HfSr<sub>2</sub>O<sub>4</sub> in Pbam, No. 55 was studied in hybrid DFT (HSE06), where its atomic volume equals 14.8 Å^3/atom.

Rh2CuSi in P4/mmm was studied in DFT (PBEsol), where its compression modulus equals 228 GPa.